First-principles data

We ran TASK on a silicon vacancy close to the interface between a SiO₂ overlayer and 4H-SiC(11̄00) (2.1 Å into the 4H-SiC from interface 2, at a site bonded to 4 C) (remark: one site in one model; a metastable level in HSE06; the same calculation in HSE06 missed its lab check) and found that its thermodynamic charge-state transition energy (-1/-2) measured from the valence band top of 4H-SiC is 2.23 eV.